Simulation summary

| Crystal | Symmetry | Case | Theory | Remark | ¹⁸⁹Os A-tensor principal component of least magnitude [MHz] | Osmium-189 hyperfine tensor eigenvalue with the second-largest absolute value [MHz] | Principal ¹⁸⁹Os hyperfine coupling constant of largest magnitude [MHz] |
|---|---|---|---|---|---|---|---|
| monoclinic O2Zr | P21/c, No. 14 | Os replacing Zr (Os(Zr)), charge -3, spin 1/2, about C1 symmetry, nucleus: Os with 4 O at 1.97 to 2.09 Å and 1 Zr at 2.64 Å, part of the defect and with the most spin | HSE06 | transition-metal guests' couplings missed their lab check; this charge is never the stable one; much of the isotropic part may be the PAW potential's error; the PAW potential made test molecules' isotropic parts too large; the orbital term is left out, and may be large; the isotropic part lacks core polarization; in a test radical the isotropic part was over 25% off the all-electron value | -205 | -223 | -435 |